Computed values

With DFT-r2SCAN, we obtain for ZrNF (zirconium nitride fluoride) (R-3m, no. 166) a K_0 of 184 GPa.
Calculations on La2RuIn (Amm2) with DFT-r2SCAN yield a density of states at the Fermi level of 0.68 per eV per atom.
Calculations on Tl5CrBr8 (Cmmm, no. 65) with r2SCAN+U+rVV10 yield an electron effective mass along the a axis of 14 m₀.
With r2SCAN+rVV10, we obtain for ordered KBr0.2Cl0.8 (C2/m, no. 12) a number of electrons in occupied 3p states per K atom of 6.0, a band center ε_3p − E_VBM of occupied K states of -11.21 eV, a number of electrons in occupied 4p states per Br atom of 5.8, a band center ε_4p − E_VBM of occupied Br states of -0.36 eV, a number of electrons in occupied 3p states per Cl atom of 5.8 and a band center ε_3p − E_VBM of occupied Cl states of -0.83 eV.
With DFT-r2SCAN, we obtain for HfTiSi2 (Pmc21) an Im ε_inter at ħω = 0.5 eV of 71, an Im ε_inter at ħω = 0.75 eV of 47, an Im ε_inter at ħω = 1 eV of 39, an Im ε_inter at ħω = 1.25 eV of 31, an Im ε_inter at ħω = 1.5 eV of 26 and an Im ε_inter at ħω = 2 eV of 17.
With DFT-r2SCAN, we obtain for VMo3Cr4 (Pmmm, no. 47) a site-resolved magnetic moment (V) of -1.16 μ_B.
With r2SCAN+U, we obtain for Na3PuCl8 (P2, no. 3) a volume per atom of 29.9 Å3/atom.
With r2SCAN+rVV10, we obtain for Y8PTe4Se3 (R-3m, no. 166) a CIE L* of 63, a redness (a*) of 9, a b* value of 18 and a C* (CIELAB color) of 20.
Calculations on Ca2NiIrO6 (P2_1/c, no. 14) with r2SCAN+U yield a C46 of 1.7 GPa.
Calculations on Ti2FeCo (Fm-3m, no. 225) with DFT-r2SCAN yield a K_0 of 150 GPa.
Calculations on Mg2Ir3P (R-3m) with DFT-r2SCAN yield a formation enthalpy of -0.52 eV per atom.
Calculations on BaLa3Mn4O12 (Pmm2, no. 25) with r2SCAN+U yield a N_5d(E_F) of Ba in states/(eV·Ba atom) of 0.002, a N_5d(E_F) of La in states/(eV·La atom) of 0.005, a N_4f(E_F) of La in states/(eV·La atom) of 0.002, a N_3d(E_F) of Mn in states/(eV·Mn atom) of 0.22 and a N_2p(E_F) of O in states/(eV·O atom) of 0.058.
With DFT-r2SCAN, we obtain for Sc8NiSn2 (C2/m) a number of electrons in occupied 3d states per Sc atom of 1.9, a normalized first moment of the occupied Sc 3d projected density of states about E_F of -1.35 eV, a number of electrons in occupied 3d states per Ni atom of 8.8, a normalized first moment of the occupied Ni 3d projected density of states about E_F of -2.52 eV, a number of electrons in occupied 5s states per Sn atom of 1.4 and a normalized first moment of the occupied Sn 5s projected density of states about E_F of -8.01 eV.
Calculations on Ra2LuAsO6 (Fm-3m, no. 225) with r2SCAN shifted to the HSE06 gap yield a direct absorption onset at α = 10 μm⁻¹ of 5.65 eV, a linear absorption coefficient (direct transitions, 589 nm) of 0.00 per μm and an ideal solar cell efficiency η (thickness L = 0.5 μm, direct absorption) of 0.0 %.
Calculations on C7H12O4 (P-1, no. 2) with r2SCAN+rVV10 yield a formation enthalpy of -0.50 eV per atom.
With DFT-r2SCAN, we obtain for Mg2PtAg (Fm-3m, no. 225) an ω_p of 7.77 eV, a Fermi-surface rms average of v_F of 11.3 ×10⁵ m/s and a product of resistivity and mean free path of 9.37 ×10⁻¹⁶ Ω m².